Computed values

formula & space group & system & experimental value & theory & remark & result \\
\hline
hexagonal tungsten(VI) oxide & P6/mmm & - & WO3 (P21/c): smallest direct gap 3.5 eV (direct optical gap, photoelectrochemical) & DFT-PBEsol & - & calculated direct gap Eg,dir 1.340 eV \\
Hf4CN & P2/c & - & - & DFT (LDA) & - & average volume per atom 15.3 Å^3/atom \\
monoclinic Ge2Sc2S2Te3 & Cm & at 6 GPa & - & PET-OMAD-S (machine-learned potential) & - & average volume per atom 22.5 Å^3/atom \\
rhombohedral Sn2GeSi4 & R3m & -0.5% (0001) biaxial strain & - & SevenNet-0 (machine-learned potential) & - & ΔE vs. the undeformed cell 0.306 meV/atom; mean in-plane stress (negative in compression) -0.401 GPa \\
Mg4Cu3O7 & R-3m & - & - & DFT (r2SCAN) & - & electronic density of states near the Fermi level (within about 0.4 eV) 0.419 states/eV per atom \\
triclinic SiPCl & P1 & - & - & r2SCAN+D3(BJ) & doubtful & CBM effective mass 0.84 m_0 \\
CuGaSeTe & I212121 & - & - & SevenNet-l3i5+D3(BJ) (machine-learned potential) & - & average volume per atom 24.3 Å^3/atom \\
cubic V3Al2N & P4132 & +1% (001) biaxial strain & - & MACE-MPA-0 (machine-learned potential) & - & average volume per atom 12.4 Å^3/atom \\
indium(III) phosphide & - & [110] axis strained uniaxially by +1.5% & unstrained InP (F-43m): band gap 1.35 eV (300 K) & RPBE & - & calculated band gap 0.56 eV \\
Ni4TiGeO8 & F-43m & +1.5% biaxial strain in the (111) plane & - & DFT-PBE & - & net magnetization 0.57 μB/atom \\
LaAgOS & P4/nmm & - & - & HSE06@PBE & - & calculated band gap 2.39 eV \\
tetragonal Zn3SiO5 & P4/nmm & -1% (001) biaxial strain & - & DFT-PBE & - & calculated band gap 1.79 eV \\